Computed values

Crystal & System & Method & Remark & Result \\
\hline
α-quartz SiO$_{2}$(10-10) with a vicinal silanol density of 7.6 nm⁻² & etch step (*O)SiF3 + HCl(g) → *OH + SiClF3(g) (HCl breaking the last Si-O back bond; once the site has reacted with 2 HF), 1.31 nm² cell & RPBE//r2SCAN+rVV10 & r2SCAN+rVV10 missed its lab check on barriers; a higher saddle may lie on the way & intrinsic activation barrier (referenced to the adsorbed reactants) 1.54 eV; ΔE‡ measured from the separated reactants 1.53 eV; reverse activation barrier with respect to the adsorbed final state 1.36 eV \\
Si(111), with one H on each top Si atom & etch step (*Si)3Si(OH) + H2O(g) + NH3(g) → (*Si)2Si(OH)2 + *SiH + NH3(g) (H2O breaking the Si-Si back bond, with NH3 as the proton's relay), 1.15 nm² cell & HSE06-D3(BJ)//r2SCAN+rVV10 with a CCSD(T) cluster correction & r2SCAN+rVV10 missed its lab check on barriers; a higher saddle may lie on the way; the saddle covers only part of the step & intrinsic activation barrier (referenced to the adsorbed reactants) 2.40 eV; ΔE‡ measured from the separated reactants 1.53 eV; reverse activation barrier with respect to the adsorbed final state 1.82 eV \\
Ge(111), with one H on each top Ge atom & etch step (*Ge)SiH2F + HCl(g) → *GeH + SiH2ClF(g) (HCl breaking the last Si-Ge back bond), 1.25 nm² cell & rev-vdW-DF2//r2SCAN+rVV10 & r2SCAN+rVV10 missed its lab check on barriers & intrinsic activation barrier (referenced to the adsorbed reactants) 1.06 eV; ΔE‡ measured from the separated reactants 0.85 eV; reverse activation barrier with respect to the adsorbed final state 1.64 eV; maximum energy increase from any state to any later state along the reaction path, counting desorption 1.06 eV \\